First-principles data

compound & space group & system & theory & remark & result \\
\hline
FeRuMgP2 & #119 & - & LDA & - & density of states within about 0.4 eV of the Fermi level 0.543 states/eV per atom \\
RaSrS2 & R-3m & As substituting for S, 1 in 14 & HSE06 & - & net spin moment of the cell 1 μB; largest spin moment on one atom 0.344 μB \\
ordered Ta0.5Nb0.5W & #225 & (1 1 0) slab, film thickness 6.8 Å & PBEsol & - & work function 4.81 eV \\
ordered Hg0.5Zn0.5Se0.5Te0.5 & #156 & neutral vacant zinc site (next to 3 Se and 1 Te), 32-atom cell, μi = μi(pure element) & HSE06 & doubtful: it includes the strain energy of another functional's geometry & formation energy 3.06 eV \\
RbFeS2 & C2/c & - & r²SCAN & doubtful: it includes the strain energy of another functional's geometry & formation energy -0.87 eV/atom \\
RuRbF6 & #166 & - & SOGGA & - & largest spin moment on one atom 2.067 μB \\
Mo4Ta3 & - & (001) film, t_film ≈ 11 Å, surface ∥ parent {100}_cubic, outermost Mo → Nb & LDA & - & calculated band gap 0.00 eV \\
ordered Si0.5Ge0.3125Sn0.1875 & #156 & manganese dopant on a silicon site (site 5 of 8), 1 of 24 replaced & r2SCAN+rVV10 & doubtful: the moment doesn't fit the electron count, so bands are partly filled on this k-mesh & net spin moment of the cell 3.5 μB; largest spin moment on one atom 3.709 μB \\
HfCu2S3 & #11 & (1 0 0) slab, film thickness 6.0 Å & HSE06 & - & ionization energy 5.49 eV \\
Cu2NiMn & #139 & - & MACE-MPA-0 (machine-learned potential) & - & volume 12.2 Å³/atom \\
Ga4Co3 & #166 & iridium dopant on a cobalt site (11-fold site), 1 of 12 replaced & PBEsol & - & lattice constant a 4.022 Å; lattice constant c 19.34 Å; mean distance from the doped site to its 11 nearest neighbours 2.602 Å; change in volume per atom 1.859 % \\
InGaAlN2P & C2 & - & PBEsol & doubtful: it relaxed to a cell whose proportions differ from the given one's by over 8% & calculated band gap 0.00 eV \\